Computed values

r²SCAN+rVV10 gives the reaction O-H* + Hf(NMe2)4 → O-Hf(NMe2)3* + HNMe2 (Hf(NMe2)4 = tetrakis(dimethylamido)hafnium) at a full inhibitor layer of dichlorodimethylsilane (bound by SiMe2Cl2 + H* → SiC2H6Cl* + HCl; 3.3 per nm²), less one molecule per cell, on amorphous HfO2 with 6.7 OH per nm² (1.19 nm² cell) (remark: not checked against measurements; one patch of a glass that a learned potential made) a reaction energy (from the separated reactants to the adsorbed products) of -1.25 eV and a reaction energy (from the separated reactants to the separated products) of -1.03 eV.
r²SCAN+rVV10 gives the reaction Si(NCO)4 → Si(NCO)3* + NCO* at a full inhibitor layer of aniline (bound by aniline → C6H6N* + ½ H2; 2.6 per nm²), less one molecule per cell, on clean Mo(110) surface (supercell area of 1.54 nm²) a reacting Si-N distance at the transition state of 1.99 Å, a reacting Si-Mo distance at the transition state of 2.45 Å and a reacting N-Mo distance at the transition state of 2.53 Å.
rev-vdW-DF2//r²SCAN+rVV10 gives the reaction Ru(acac)3 → C15H20O6Ru* + H* (by C-H scission; Ru(acac)3 = tris(acetylacetonato)ruthenium) at a full inhibitor layer of (dimethylamino)trimethylsilane (bound by SiMe3(NMe2) → SiC5H14N* + ½ H2; 1.9 per nm²) on clean Ru(0001) surface (supercell area of 1.57 nm²) (remark: not checked against measurements; the inhibitors move aside, over an unknown barrier) a reaction energy (from the separated reactants to the adsorbed products) of -0.54 eV.
transition-state theory on rev-vdW-DF2//r²SCAN+rVV10 gives the reaction Si-H* + Hf(NEtMe)4 → Si-Hf(NEtMe)3* + HNEtMe (Hf(NEtMe)4 = tetrakis(ethylmethylamido)hafnium) on OH/H-terminated Si(100)-(2×1) (one of each per dimer, all OH on the same side of the dimer row) (in-plane cell area 1.18 nm², pressure of the gas 10 Pa) (remark: this method missed its lab check on sticking probabilities; crowded by its periodic images; with estimated vibrations) a log10 of the net rate per site in s⁻¹, ignoring competing reactions (150 °C) of -3.8, a log10 of the net rate per site in s⁻¹, ignoring competing reactions (250 °C) of -4.1, a log10 of the net rate per site in s⁻¹, ignoring competing reactions (350 °C) of -4.3 and a log10 of the net rate per site in s⁻¹, ignoring competing reactions (450 °C) of -4.4.
transition-state theory on rev-vdW-DF2//r²SCAN+rVV10 predicts that MoO2Cl2 adsorbed on a full inhibitor layer of (dimethylamino)trimethylsilane (bound by SiMe3(NMe2) → SiC5H14N* + ½ H2; 1.9 per nm²), less one molecule per cell, on clean Cu(110) surface (supercell area of 1.08 nm²) (remark: not checked against measurements; with estimated vibrations) has a Arrhenius activation energy of molecular desorption (400 °C) of 1.84 eV, a log10 of the rate constant of molecular desorption in s⁻¹ (250 °C) of -0.6, a log10 of the rate constant of molecular desorption in s⁻¹ (400 °C) of 3.4 and a log10 of the rate constant of molecular desorption in s⁻¹ (550 °C) of 5.9.
r²SCAN+rVV10 gives the reaction Mo(CO)6 → Mo(CO)5* + CO* on bare TiN(100) (1.16 nm² cell) (remark: an unconfirmed saddle) a lower bound on the transition state's imaginary frequency of 164 cm-1 and a zero-point correction to the transition-state energy (relative to the separated reactants) of -0.05 eV.
transition-state theory on optB88-vdW//r²SCAN+rVV10 gives the reaction CCTBA → Co2(CO)5(C6H10)* + CO (CCTBA = dicobalt hexacarbonyl tert-butylacetylene) at a full inhibitor layer of (dimethylamino)trimethylsilane (bound by SiMe3(NMe2) + H* → SiC3H9* + C2H7N; 0.7 per nm²) on methylated a-SiO2 (SiOCH model) with 2.8 Si-CH3 and 1.4 OH per nm² (in-plane cell area 1.45 nm², pressure of the gas 10 Pa) (remark: not checked against measurements; one patch of a glass that a learned potential made; the slab may have a lower form; with estimated vibrations) a Arrhenius activation energy of the reaction from the adsorbed state (250 °C) of 2.26 eV, a log10 of the rate constant of the reaction from the adsorbed state in s⁻¹ (250 °C) of -10.3 and a log10 of the reaction probability per collision (250 °C) of -20.3.
r²SCAN+rVV10 gives the reaction C6H11O* + H2 → C6H12O + H* at a full inhibitor layer of 3-hexyne (bound by hexyne + H* → C6H11*; 2.7 per nm²) on native oxide of molybdenum, modeled as amorphous MoO3 with 4.1 OH per nm² (supercell area of 1.46 nm²) (remark: one patch of a glass that a learned potential made) a Bader charge of the reacting Mo atom at the transition state of 2.73 e and a Bader charge of the reacting O atom at the transition state of -1.08 e.
r²SCAN+rVV10 predicts that the reaction O-H* + HfCpCl3 → O-HfCl3* + CpH (HfCpCl3 = trichloro(cyclopentadienyl)hafnium) on disordered RuO2 adlayer on Ru(0001) with surface OH coverage of 3.8 per nm² (model of native RuOx on Ru) (supercell area of 1.57 nm²) (remark: one patch of a glass that a learned potential made) has a length of the new Hf-O bond in the product of 2.01 Å.
transition-state theory on optB88-vdW//r²SCAN+rVV10 gives HfCl4 adsorbed on a full inhibitor layer of butanethiol (bound by BuSH → C4H9S* + ½ H2; 5.7 per nm²) on clean Ir(111) surface (in-plane cell area 1.59 nm², pressure of the gas 10 Pa) (remark: not checked against measurements; with estimated vibrations) a log10 of the equilibrium fractional coverage by the intact molecule, ignoring reactions (250 °C) of -9.7.
HSE06-D3(BJ)//r²SCAN+rVV10 gives the reaction O-[C3H9Si]* + HfCl4 → O-HfCl3* + [C3H9Si]Cl at a full inhibitor layer of (dimethylamino)trimethylsilane (bound by SiMe3(NMe2) + H* → SiC3H9* + C2H7N; 3.3 per nm²), less one molecule per cell, on Si0.5Ge0.5(100) with OH on the Si end and H on the Ge end of each dimer, placed on alternate sides of the row (supercell area of 1.22 nm²) (remark: not checked against measurements; one random arrangement of the alloy) a transition-state energy (relative to the separated reactants) of 1.01 eV, an activation barrier (from the adsorbed state) of 2.28 eV, a reaction energy (from the separated reactants to the adsorbed products) of 0.04 eV and a reaction energy (from the separated reactants to the separated products) of -0.12 eV.
RPBE//r²SCAN+rVV10 predicts that the reaction CH3S* + H2O → MeSH + OH* at a full inhibitor layer of methanethiol (bound by MeSH → CH3S* + ½ H2; 8.1 per nm²) on clean W(110) surface (supercell area of 1.48 nm²) (remark: r2SCAN+rVV10 missed its lab check on layers' densities and losses; other bonds change too) has a reaction energy (from the separated reactants to the separated products) of 0.01 eV.